r²SCAN gives intermetallic YCu [Pm3̄m, no. 221] a unscreened plasma energy of free electrons of 5.35 eV, a lowest plasmon of 10.34 eV, a plasmonic quality −ε1/ε2 at 633 nm of 0.61, a sunlight absorbed by an opaque piece of 38 %, a daylight through a 10 nm film of 51 % and a mean interband ε2 from 800 to 2500 nm of 29.
r²SCAN predicts that LaSbO4 [P21/c] has a bulk modulus of 83 GPa.
r²SCAN gives Sr3LaCu4O8 [Pmc21] a shear modulus of 49.4 GPa, a Young's modulus of 129 GPa, a Poisson ratio of 0.31, a density of 5.88 g/cm³, a hydrostatic bulk modulus of 113 GPa and a universal anisotropy index of 0.32.
HSE gives Br8 Co2 Cs1 Sb1 [R3̄, no. 148] a calculated least direct gap of 3.32 eV and a calculated band gap with spin-orbit coupling of 3.16 eV.
r²SCAN predicts that CaMgRu₂Ge₂ (calcium magnesium ruthenium germanide) [P4mm, no. 99] has a quadrupole coupling size (Mg) of 4.55 MHz, a highest NQR line (Mg) of 1.37 MHz, a field gradient Vzz (Ru) of 6.93 ×10²¹ V/m², a field gradient's asymmetry (Ru) of 0.39, a quadrupole coupling size (Ru) of 77.1 MHz and a highest NQR line (Ru) of 22.5 MHz.
r²SCAN gives Cl2 O6 Se2 Sr3 [C2, no. 5] an energy above hull of 0.0 meV/atom, a cohesive energy of 4.58 eV/atom and a density of 4.00 g/cm³.
r2SCAN+U gives YCrTiO₅ (yttrium chromium titanium oxide) [Pbam, no. 55] a field gradient Vzz (Ti) of 5.40 ×10²¹ V/m², a field gradient's asymmetry (Ti) of 0.37, a quadrupole coupling size (Ti) of 32.2 MHz and a highest NQR line (Ti) of 6.81 MHz.
r²SCAN predicts that intermetallic WNi₄Rh [C2/m, no. 12] has a site moments (Rh) of 0.40 μB.
r²SCAN gives intermetallic LaAg₂Zn [Cmcm, no. 63] a quadrupole coupling size (Zn) of 6.48 MHz and a highest NQR line (Zn) of 1.92 MHz.
r²SCAN predicts that Cu3 F1 O3 [P1̄, no. 2] has an electrons per atom (filled shells, Cu 3d) of 9.2, a band centre from the valence band top (filled shells, Cu 3d) of -2.92 eV, an electrons per atom (filled shells, O 2p) of 5.0, a band centre from the valence band top (filled shells, O 2p) of -3.97 eV, an electrons per atom (filled shells, F 2p) of 5.7 and a band centre from the valence band top (filled shells, F 2p) of -4.89 eV.
r²SCAN predicts that intermetallic Ba₄Rh₂In₃ [C2/m, no. 12] has an elastic constant (C44) of 22.5 GPa, an elastic constant (C55) of 11.4 GPa, an elastic constant (C66) of 14.3 GPa, an elastic constant (C15) of 0.5 GPa, an elastic constant (C25) of -4.4 GPa and an elastic constant (C35) of 1.3 GPa.
r²SCAN predicts that SrGa4 [I4/mmm] has a nearest neighbours (Ga–Ga) of 2.51 Å and a nearest neighbours (Sr–Ga) of 3.37 Å.
r²SCAN gives intermetallic YNi₃ [R3̄m, no. 166] a mean Bader basin volume (Y) of 14.3 Å³ and a mean Bader basin volume (Ni) of 14.1 Å³.
r²SCAN predicts that Rb2BeF4 [Pnma] has a bulk modulus of 32 GPa.
r²SCAN gives SrNiRuSi₂ (strontium nickel ruthenium silicide) [I4̄m2, no. 119] an elastic constant (C11) of 213 GPa, an elastic constant (C12) of 77.6 GPa, an elastic constant (C13) of 52.8 GPa, an elastic constant (C33) of 68.4 GPa, an elastic constant (C44) of 79.7 GPa and an elastic constant (C66) of 99.5 GPa.
r²SCAN gives K3 O3 P1 S1 [R3c, no. 161] an electron mass (in the ab plane) of 0.50 m_e and an electron mass (along c) of 0.42 m_e.
r²SCAN gives P3 S1 Se2 Y6 [C2/m, no. 12] a permittivity at 633 nm (ε1) of 1.6 and a permittivity at 633 nm (ε2) of 1.3.
r2SCAN+rVV10 shifted to the HSE06 gap predicts that C19H18O3 [P-1] has an onset of direct absorption at 1 per μm of 4.06 eV, a calculated onset above band gap of 0.03 eV, an onset of direct absorption at 10 per μm of 4.07 eV, a direct absorption at 589 nm of 0.00 per μm and an efficiency of an ideal solar cell 0.5 μm thick by direct absorption of 0.0 %.
r²SCAN predicts that PuMg₂H₇ (plutonium magnesium hydride) [P4₁2₁2, no. 92] has a formation energy of -0.38 eV/atom.
r2SCAN+rVV10 gives C₁₁H₁₉Cl₂FeN₂PS [P1̄, no. 2] a mean Bader charge (Cl) of -0.69 e.
r²SCAN gives Li₆Sn₂O₇ (lithium tin oxide) [P1̄, no. 2] an energy above hull of 11 meV/atom, a cohesive energy of 4.43 eV/atom, a density of 4.23 g/cm³ and a formation energy with spin-orbit coupling of -2.037 eV/atom.
r²SCAN predicts that Mg₅Ga₂ (pentamagnesium digallide) [Ibam, no. 72] has a width of hyperbolic range of 0.00 eV and a mean interband ε2 from 800 to 2500 nm of 37.
HSE predicts that Br2 F6 Ru1 Tl3 [C2/m, no. 12] has a calculated band gap of 0.00 eV.
r2SCAN+rVV10 gives intermetallic SrPdBi [P6₃/mmc, no. 194] a net magnetic moment of 0.05 μB/atom.